{"formula": "TiAu2", "sg": "P6/mmm, #191", "xc": "RPA@r²SCAN", "ΔEf [eV atom⁻¹]": -0.3}
{"formula": "SrMg3Ag2", "sg": "P6/mmm, #191", "xc": "WC", "computed Eg [eV]": 0.0}